[HSE06 (partly with r2SCAN force constants) + T-matrix and Boltzmann transport] 4H-SiC, molybdenum interstitial, 4H, charge q = 0, n_def = 1 × 10²⁰ cm⁻³ (remark: the same calculation in r2SCAN missed its lab check; from a small supercell, whose images affect the defect strongly): lattice thermal conductivity at 300 K (perpendicular to c) = 158 W/(m K), lattice thermal conductivity at 300 K (along c) = 144 W/(m K)